compound; symmetry; system; functional; remark; surface energy γ [J/m²]
intermetallic Sc₄Pd₂AuIn; R-3m; (11-20) face, film 11.8 angstroms in thickness; HSE06; doubtful: it includes the strain energy of another functional's geometry; 1.16